DFT results

Formula & Case & Method & Zero-point vibrational energy (ZPVE) correction to the barrier height from the adsorbed state [eV] & Zero-point energy correction to the TS energy with respect to the isolated reactants [eV] & ΔE$_{ZPE}$ of adsorption into the pre-reaction state [eV] & ΔZPE of reaction, from isolated reactants to product [eV] \\
\hline
p(2×2) buckled-dimer reconstruction of clean Si(100) & etch step PF3(g) → F (on 1 Si) + PF2 (on 1 Si) (PF3 breaking its P-F bond), A$_{cell}$ = 1.18 nm² & r²SCAN+rVV10 & -0.05 & 0.01 & 0.06 & 0.02 \\